Simulation summary

(101)-oriented TiCo2B4 surface in Immm, orthorhombic, top layer B, then Co | DFT-r2SCAN | work function Φ: 5.20 eV
defect chalcopyrite zinc gallium selenide, praseodymium dopant on a zinc site (Pr_Zn) | r2SCAN with HSE06 band edges | emission FWHM at 300 K for hole capture in charge state -1: 0.46 eV